First-principles data

r2SCAN+rVV10 gives the reaction O-[C5H10F3Si]* + Ru(EtCp)2 → O-Ru(EtCp)* + [C5H10F3Si]EtCp (Ru(EtCp)2 = bis(ethylcyclopentadienyl)ruthenium) at a full inhibitor layer of (dimethylamino)dimethyl(3,3,3-trifluoropropyl)silane (bound by SiMe2(C2H4CF3)(NMe2) + H* → SiC5H10F3* + C2H7N; 2.1 per nm²), less one molecule per cell, on amorphous SiO2 with 4.1 OH per nm² (1.45 nm² cell) (remark: not checked against measurements; one patch of a glass that a learned potential made; the slab has a lower form) an E(adsorbed products) − E(separated reactants) of 2.00 eV.